At the PBE level, CsCl-type MgPd (remark: doubtful) shows a Fermi velocity averaged over the Fermi surface of 7.900 10⁵ m/s.
According to PBE, a sheet of NiNb2S5 (Cmcm) (2 layers) has a workfunction of 5.54 eV.
At the PBE level, the (110) surface of chalcopyrite CuInSe2 (I-42d) (8.2 Å film) (remark: doubtful: it includes the strain energy of another functional's geometry) shows a specific surface energy of 0.40 J/m2.
At the PBE level, the (11-20) facet of HfNbCN (P3m1) (d_slab = 4.6 Å) shows a calculated E_gap of 0.00 eV.
At the PET-OMAD-S (machine-learned potential) level, the (100) facet of ordered Pt₂Ge₀.₅Si₀.₅ (C2/m) (d_slab = 6.6 Å) shows a specific surface energy of 1.38 J/m2.
According to r²SCAN, AlIn₅P₂As₃Sb (P1) has a heat of formation of -0.38 eV per atom.
At the LDA level, LaAsI₆ (R3) shows a directionally averaged hole effective mass (harmonic mean) of 1.808 m_e, a Hill-averaged shear modulus G_H of 6.08 GPa, a Young's modulus (Voigt–Reuss–Hill average) of 15.76 GPa, a highest Γ-point phonon frequency of the simulation cell of 180.3 1/cm and a Poisson's ratio (Voigt–Reuss–Hill average) of 0.297.
At the EAM (force field) level, TiMoAl₆ (P-1) shows a volume per atom of 17.0 Å^3/atom.
At the PBEsol level, the (11-20) facet of ordered In₀.₇₅Al₀.₂₅P (P3m1) (d_slab = 10.2 Å) shows an average nearest-neighbor distance of 2.454 Å, a film thickness t from the outermost nuclear positions of 8.746 Å and a minimum nearest-neighbour distance of 2.307 Å.
According to HSE06@PBE, the (11-20) facet of potassium lutetium sulfide (R-3m) (d_slab = 8.0 Å) has a VBM depth below vacuum of 5.43 eV.
At the PBEsol level, As substituting for Se in ordered Cd₀.₅Hg₀.₅S₀.₅Se₀.₅ (R3m) (1 of 7 replaced) shows a unit-cell parameter a of 4.229 Å, a lattice parameter c of 20.77 Å, a ⟨d_NN⟩ (dopant site, 4-fold coordination) of 2.564 Å and a volume change per atom of -0.223 %.
At the r²SCAN level, a film with its surfaces parallel to the (100) planes of iron carbide (roughly 8 Å in thickness, outermost Fe sites occupied by Co) shows a calculated E_gap of 0.00 eV.
According to LDA, TaVF (Cm) has a density of states N(E) averaged over approximately E_F ± 0.2 eV of 0.519 states/eV per atom, a Fermi velocity averaged over the Fermi surface of 3.700 10⁵ m/s, a Hill-averaged shear modulus G_H of 67.74 GPa, a Young's modulus (Voigt–Reuss–Hill average) of 179.3 GPa, a Poisson's ratio (Voigt–Reuss–Hill average) of 0.324 and a longitudinal sound speed in the polycrystalline material of 4.913 km/s.
At the r²SCAN level, the (010) surface of Hf3ZrCN (Amm2) (7.5 Å film) shows a density of states N(E) averaged over approximately E_F ± 0.2 eV of 0.725 states/eV per atom.
At the MACE-MPA-0 (machine-learned potential) level, HfSnSi2O8 (I-4m2) shows a C44 of 85.29 GPa, a Poisson's ratio (Voigt–Reuss–Hill average) of 0.307, a longitudinal sound speed in the polycrystalline material of 7.338 km/s, a shear sound speed (polycrystalline) of 3.873 km/s and a Debye temperature from elastic constants of 579.8 K.
At the PBE0@PBE level, the (100) facet of HfMoO₅ (Pmn2₁) (d_slab = 9.6 Å) shows an electron affinity of 4.61 eV.